Crystal; Symmetry; Case; Theory; Remark; Result
Ir; Fm-3m; step along [1-12] on the (110) surface, unreconstructed, one layer high, from the vicinal (11 9 -1) surface with terraces 11.1 Å wide; DFT-PBEsol; "rough, as it depends on the slab's thickness; such dipoles came out smaller than the few measured ones"; step-induced dipole moment μ per edge repeat (μ > 0 lowers the work function) -0.018 D
bare monoclinic HfO2(-111); -; one impact of a neutral 25 eV Ne atom, incident along the normal, on a line that passes 0.80 Å from O 1.2 Å below the top and 1.59 Å from Hf 1.2 Å below the top, slab at 0 K, depths below the host's highest atom, negative above it; r²SCAN molecular dynamics; one trajectory, not a mean; "slab kinetic energy at 0.8 fs 0.00 eV; slab kinetic energy at 5 fs 0.00 eV; slab kinetic energy at 9.2 fs 0.00 eV; slab kinetic energy at 13.5 fs 0.04 eV; slab kinetic energy at 18.3 fs 2.32 eV; slab kinetic energy at 19.4 fs 4.26 eV"
Mo1 P1; P-6m2, #187; chlorine hopping between interstitial positions, on the way Cl takes a site of P and pushes that atom out, in the fastest direction, along [001]; RPBE + harmonic transition-state theory on rescaled r²SCAN geometries and vibrations; "not checked against measurements; the small cell strains the saddle, raising its energy; one saddle of the network is mostly a move of host atoms, with an assumed prefactor; most of the impurity would be trapped at vacancies, so a measured diffusivity would be lower; reaching this path from the most stable site may cost more"; "log10 of the diffusion coefficient in m²/s at 100 °C -38.6; log10 of the diffusion coefficient in m²/s at 400 °C -23.8; log10 of the diffusion coefficient in m²/s at 800 °C -16.9; diffusion activation energy Q (from the slope of the Arrhenius plot at 400 °C) 2.46 eV; log₁₀[D₀/(m² s⁻¹)] at 400 °C -5.4"
Ti-terminated TiN(111) surface, free of adsorbates; -; etch step ClF3(g) → Cl (on 3 Ti) + 3 F (each on 3 Ti) (ClF3 breaking its Cl-F bond), 0.93 nm² cell; r²SCAN+rVV10; "not checked against measurements; its electronic state is in doubt; r2SCAN+rVV10's magnetism here may be an artefact"; E(product) − E(separated reactants) -18.30 eV
bixbyite In2O3; Ia-3; N on O's site next to a vacancy of O, net spin 1 μB at charge +2 and 0 μB at charge +1, in a metastable form at charge +2; DD-r²SCAN; one charge is never the lowest (negative U); "trap level E_t − E_v (2+/+) 1.46 eV; trap depth E_c − E_t (2+/+) 2.06 eV"
bare β-Si3N4(0001); -; "C atom (in C5H5; bonded to H and 2 C, and to Si of the surface) of reacted MgCp2 (split into C5H5Mg (on N and Si) and C5H5 (on Si)), coverage 0.67 per nm²"; PBEsol ΔSCF on r²SCAN+rVV10 geometries; "not checked against measurements; the surface is metastable, as it has a lower form; other products may be lower"; C 1s BE shift from Cp2Mg vapor (reference atom: C bonded to H, 2 C and Mg) -0.43 eV
SiC (4H polytype, (11-20) face, H-covered); -; "reaction CH4(g) + H* → CH3* + H2(g) (exchange with a surface group; the two bonds swap partners) at a surface Si atom, 1.07 nm² cell"; HSE06-D3(BJ)//r²SCAN+rVV10; not checked against measurements; "initial-state adsorption energy ΔE_ads (negative if energetically favourable) -0.16 eV; ΔE_rxn (separated reactants → separated products) 0.30 eV; net energy change for adsorption plus surface reaction, starting from separated reactants and excluding product desorption 0.24 eV; desorption energy of the gas-phase product 0.07 eV"
Mg1 Se4 Zn3; P-43m, #215; zinc-site titanium, an ordered alloy; DD-RSH-CAM; this method missed its lab check on levels; "no-phonon line energy for hole trapping by the defect in charge state 0 1.77 eV; Franck–Condon relaxation energy on hole trapping by the 0 charge state 0.39 eV; mean phonon energy of the q → q + 1 hole-capture transition with q = 0 27 meV; lower bound on the Huang–Rhys factor S for hole capture in charge state 0 14.6; classical activation barrier to radiationless hole capture at a centre of charge 0 1.20 eV; luminescence peak if a centre of charge 0 captures a hole radiatively 1.38 eV"
theta-Al2O3; -; silicon–silicon defect pair (Si_Al–Si_Al), charge +1, spin 1/2, on the Al site with 4 O at a mean 1.77 Å and the Al site with 4 O at a mean 1.77 Å, about Cs symmetry, nucleus: O with 2 Si at 1.73 Å and 1 Al at 1.88 Å, 1.73 Å from the atom with the most spin; PBEsol on HSE06 geometries; this charge is never the stable one; "isotropic part of the ¹⁷O hyperfine tensor -169 MHz; axial component of the ¹⁷O hyperfine tensor, (A∥ − A_iso)/2 -17.4 MHz; ¹⁷O NQCC 4.75 MHz; local spin population from Voronoi analysis 0.121 electrons"
p(2×2) asymmetric-dimer reconstruction of clean Ge(100); -; "surface Ge atom (bonded to 2 Ge, and to N of the adsorbate; 0.2 Å above the adsorbate-free surface's top heavy atom) beside reacted NH (inserted into a surface Ge-Ge bond), coverage 0.78 per nm²"; r²SCAN+rVV10; other products may be lower; "lower end of the Ge–Ge bond-length range 2.54 Å; d_max(Ge–Ge) 2.59 Å; Ge–N(ads) bond length 1.95 Å"
interstitial O near the interface of amorphous HfO2 on amorphous InGaZnO4; -; 3.2 Å into the amorphous HfO2 from interface 2, bonded to 1 Hf + 1 O at charge +2, bonded to 1 Ga + 2 In + 1 Zn at charge -2; DFT-HSE06; "one site in one model; its depth differs with its charge"; "total spin magnetic moment (q = +2) 0.00 Bohr magnetons; nearest-neighbor distance of the O atom, to O, charge state +2 1.418 Å; IAO charge of the O atom, charge state +2 -0.46 e"
V_O–H complex near the o-Hf0.5Zr0.5O2(100)/a-SiO2 interface; -; 1.8 Å into the orthorhombic Hf0.5Zr0.5O2 from interface 2; DFT-r2SCAN; "one site in one model; the passivant doesn't stay bonded at the defect; its depth differs with its charge; not checked against measurements"; "binding energy (positive if bound) relative to interstitial H 6.2 Å into the orthorhombic Hf0.5Zr0.5O2 (Fermi level at the VBM of orthorhombic Hf0.5Zr0.5O2) 0.91 eV; binding energy (positive if bound) relative to interstitial H 6.2 Å into the orthorhombic Hf0.5Zr0.5O2 (Fermi level at mid-gap of orthorhombic Hf0.5Zr0.5O2) 0.91 eV"
OH-terminated α-cristobalite SiO2(101), 4.9 single SiOH/nm²; -; "reaction O-Co(C5H5)* + MeOH → O-Co(OMe)* + CpH (co-reactant's ligand exchange; following O-H* + CoCp2 → O-Co(C5H5)* + CpH; the grafted Co is bonded to one O and one OH of the surface), 1.63 nm² cell"; RPBE//r²SCAN+rVV10; "not checked against measurements; the reference surface isn't in its lowest form; the reference surface relaxed to a lower form"; "ΔE_rxn from the separated reactants to the separated products 0.35 eV; E_rxn with the gaseous product still adsorbed, relative to the separated reactants 0.09 eV; desorption energy of the gaseous product 0.26 eV"
wurtzite AlN; P63mc; Si on Al's site next to a vacancy of N, charge 0, C3v symmetry; PBEsol at r²SCAN's lattice; -; average Si–N bond length over 3 bonds to the defect Si 1.832 Å
GaN (10-10) slab with every top Ga bonded to one OH and every top N to one H, plus 2.0 adsorbed HCl per nm²; -; 0.99 nm² cell; RPBE//r²SCAN+rVV10; -; ΔE_vac vs. the unmodified surface (referenced to the potential deep in the slab) 0.41 eV
gaseous Al2Me6; -; name: trimethylaluminium dimer; binary-encounter-Bethe (BEB) theory on G0W0 levels//ωB97X-D3(BJ); not checked against measurements; "electron-impact total ionization cross section (TICS) at 10 eV 0.0179 Å²; electron-impact total ionization cross section (TICS) at 12 eV 1.02 Å²; electron-impact total ionization cross section (TICS) at 15 eV 3.83 Å²; electron-impact total ionization cross section (TICS) at 20 eV 10.3 Å²; electron-impact total ionization cross section (TICS) at 30 eV 19.0 Å²; electron-impact total ionization cross section (TICS) at 50 eV 25.2 Å²"